First-principles data

crystal; space group; system; functional; remark; result; expt.
intermetallic PtCd2Zn; P4/mmm; -; DFT (PBEsol); -; "unit-cell edge length a 3.499 Å; lattice constant c 5.635 Å; mass per unit volume 11.68 g/cm^3; mean NN distance 2.806 Å; mean bond length at the Cd site for 10-fold coordination 2.841 Å"; -
2H-SnS2; P-3m1; sheet, 2 layers; rev-vdW-DF2; -; electron affinity χ 5.48 eV; SnS2 (P-3m1): electron affinity 4.16 eV (single crystal, 300 K, slight surface contamination, possible band bending, XPS and IPES)
B2Te5; I4/m; (100) face, 12.0 Å thick film; DFT (PBEsol); doubtful: it includes the strain energy of another functional's geometry; surface energy per unit area 0.25 J m-2; -
intermetallic HgCd; R-3m; (11-20) face, 14.2 Å thick film; DFT (PBEsol); -; electronic DOS in a window of about ±0.2 eV centered on the Fermi energy 0.385 states/eV per atom; -